Simulation summary

- skutterudite EuFe4Sb12: r2SCAN meta-GGA field gradient Vzz (Eu) 0.00 ×10²¹ V/m², field gradient Vzz (Fe) 4.72 ×10²¹ V/m², field gradient's asymmetry (Fe) 0.00, field gradient Vzz (Sb) -17.6 ×10²¹ V/m², field gradient's asymmetry (Sb) 0.40, quadrupole coupling size (Sb) 231 MHz